First-principles data

Mo3TaN4 in P-6m2 by r²SCAN → mean atomic volume 10.2 Å^3/atom